Experiment gives TiU2 (P6/mmm) a density of 15.22 g/cm³. Calculations on delta-TiU2 with r2SCAN meta-GGA yield a shear modulus of elasticity of 138 GPa, a Young's modulus E of 311 GPa, a Poisson's ratio of 0.12, a mass density of 16 g/cm³, a B of 137 GPa and a universal anisotropy of 0.06.

With r2SCAN+U, we obtain for CrTa2O5N (space group P1) a magnetic moment per atom of 0.00 μB per atom.

With r2SCAN meta-GGA, we obtain for CoMn6Rh (space group P4/mmm) an occupation n_3d per Mn atom of 5.6, a normalized first moment of the occupied Mn 3d projected density of states about EF of -3.37 eV, an occupation n_3d per Co atom of 7.9, a normalized first moment of the occupied Co 3d projected density of states about EF of -2.28 eV, an occupation n_4d per Rh atom of 8.5 and a normalized first moment of the occupied Rh 4d projected density of states about EF of -3.06 eV.

Calculations on AcGe2PaPt2 (space group P-3m1) with r2SCAN meta-GGA yield a Ge-4p N(EF) per eV per Ge atom of 0.047.